DFT-r2SCAN gives MoP (P-6m2) an electrical resistivity due to phonon scattering at 300 K in the direction of highest conductivity (r²SCAN plus any spin-orbit coupling correction) of 9.09 μΩ·cm. DFT-r2SCAN predicts that ZrTa2O7 (C2) (temperature: 300) has a LTC in the direction of easiest heat flow at 300 K from the phonon Boltzmann equation at the r2SCAN level of 10.45 W/mK, an isotopically pure average lattice thermal conductivity at 300 K (r2SCAN, BTE) of 8.10 W/mK, a r2SCAN BTE 4ph share of heat-carrying phonon scattering at T = 300 K of 8.0 %, a phonon mean free path at 50% cumulative lattice thermal conductivity at 300 K (BTE, r2SCAN) of 17.1 nm, a κ_lat along the a axis at 300 K from the phonon Boltzmann equation in r2SCAN of 10.45 W/mK and a r2SCAN lattice thermal conductivity κL in the b direction at 300 K from the phonon Boltzmann equation of 10.24 W/mK. r2SCAN+U gives Bi₃Fe₂GaO₉ (Cc, monoclinic) a G-modulus of 42 GPa and an E-modulus of 112 GPa. DFT-r2SCAN predicts that BaLaThCu₂AuBi₄ (Cc, monoclinic) has a compression modulus of 63 GPa. PBEsol, with HSE06's band energies gives BaMgZnP₂ (P3m1, trigonal) (carriers: electrons) an electron mobility μe along the most favorable axis, from full electron–phonon matrix elements of 97 cm² V⁻¹ s⁻¹, a basal-plane electron mobility (tetragonal, trigonal or hexagonal crystal) of 97 cm² V⁻¹ s⁻¹, a μe ∥ c in a uniaxial crystal of 30 cm² V⁻¹ s⁻¹, an electron weighted mobility μw (mobility × DOS mass^(3/2)) of 110 cm² V⁻¹ s⁻¹, an electron momentum relaxation time of 17 fs and an absolute value of the Seebeck coefficient S at n = 10¹⁸ cm⁻³ (n-type, same model) of 490 uV/K. DFT-PBEsol predicts that Sc6O5 (C2/m) has a calculated density of 4.47 g cm⁻³, an energy relative to the most stable decomposition products of -3 meV/atom and a DOS at the Fermi level of 0.44 per eV per atom. an independent-particle absorption spectrum with spin-orbit coupling (r2SCAN, with HSE06's shift) predicts that Cs8Cd9Te15 (Cm) (gap: HSE06, wavelength: 589, thickness: 500) has a calculated blueshift of the optical absorption onset from the electronic band gap, spin–orbit effects included of 0.24 eV, a refractive index at 589 nm including spin-orbit coupling of 2.66 and a Δn (589 nm, with SOC) of 0.133. DFT-HSE06 gives CsCuHfTe3 (Cmcm) a calculated E_gap of 0.32 eV. Boltzmann equation in PET-MAD, on a structure that the potential relaxed and DFT didn't predicts that CuBO₂ (I4̄2d, tetragonal) (temperature: 300, grain: 20) has an average lattice thermal conductivity at 300 K for a grain size of 20 nm (BTE, machine-learning potential) of 3.96 W/mK. DFT-r2SCAN predicts that the (100) surface of paracostibite (CoSbS) (treated as non-magnetic) has a γ_surf of 1.08 J m⁻². DFT-r2SCAN gives InNb₂O₆ (P4₂/mnm, tetragonal) (remark: the magnetic order is undecided) a total magnetic moment per atom of 0.11 Bohr magnetons per atom. DFT-HSE06 predicts that Ba₄Ta₆O₁₉ (I23, cubic) has a calculated E_gap of 3.40 eV.